When TiPtS4 (P-3m1) is calculated with r²SCAN+D3(BJ), the lattice parameter along the a axis is 3.482 Å and the c-axis lattice parameter is 21.88 Å.
When Cl at the Te position in ordered NbSe1.5Te0.5 (P-6m2) (site fraction 1/6) is calculated with r²SCAN+D3(BJ), the lattice parameter along the a axis is 3.485 Å, the c-axis lattice parameter is 26.42 Å, the doped-site bond distance d_avg, averaged over the 3 nearest neighbours is 2.527 Å and the change in cell volume per atom is -0.824 %.
When CsCuS (Cmcm) is calculated with HSE, the lattice parameter along the a axis is 5.366 Å, the b is 14.95 Å, the c-axis lattice parameter is 5.192 Å, the ρ is 3.645 g/cm3, the mean distance to the closest neighbouring atom is 2.613 Å and the shortest interatomic contact is 2.158 Å.
When Ta2Pt (I4/mmm) is calculated with r²SCAN, the lattice parameter along the a axis is 2.825 Å, the c-axis lattice parameter is 12.72 Å, the ρ is 18.22 g/cm3, the mean distance to the closest neighbouring atom is 2.825 Å and the shortest interatomic contact is 2.825 Å.
When Al at the Pb position (site 1 of 2) in red lead (Pbam) (site fraction 1/12) is calculated with r²SCAN (remark: doubtful), the lattice parameter along the a axis is 6.890 Å.
We ran HSE on Cs2In2As2O (C2/m) and found that its lattice parameter along the a axis is 13.18 Å, its b is 4.362 Å, its c-axis lattice parameter is 8.592 Å, its ρ is 5.173 g/cm3, its mean distance to the closest neighbouring atom is 2.595 Å and its conventional unit-cell parameter β is 120.7 degrees.
When Pd at the Al position in D0c Pt3Al (site fraction 1/8) is calculated with r²SCAN, the lattice parameter along the a axis is 5.510 Å, the c-axis lattice parameter is 7.792 Å, the doped-site bond distance d_avg, averaged over the 12 nearest neighbours is 2.790 Å and the change in cell volume per atom is 0.211 %.
When MgPd2Ag (P4/mmm) is calculated with r²SCAN, the lattice parameter along the a axis is 4.152 Å and the c-axis lattice parameter is 3.668 Å.
When Mo3VS2Se6 (Pm) is calculated with r²SCAN+D3(BJ), the lattice parameter along the a axis is 5.669 Å, the b is 3.269 Å, the c-axis lattice parameter is 12.68 Å, the ρ is 6.194 g/cm3, the mean distance to the closest neighbouring atom is 2.463 Å and the conventional unit-cell parameter β is 90.03 degrees.
We ran GGA-PBEsol on Mg2PbSnTe4 (P2/m) and found that its lattice parameter along the a axis is 7.538 Å, its b is 4.352 Å, its c-axis lattice parameter is 7.547 Å, its ρ is 6.294 g/cm3, its mean distance to the closest neighbouring atom is 3.025 Å and its conventional unit-cell parameter β is 109.4 degrees.
We ran r²SCAN on ScZr3N (Pm-3m) and found that its lattice parameter along the a axis is 4.566 Å.
We ran GGA-PBEsol on DyAgCu4 (I-4m2) and found that its lattice parameter along the a axis is 4.969 Å, its c-axis lattice parameter is 7.035 Å, its ρ is 10.03 g/cm3, its mean distance to the closest neighbouring atom is 2.616 Å and its Cu–neighbour distance averaged over the 6 closest atoms is 2.485 Å.